Simulation summary

- Fe2Mn [P-3m1]: LDA (remark: without LO-TO splitting) highest-frequency Γ mode without LO–TO splitting 294 cm^-1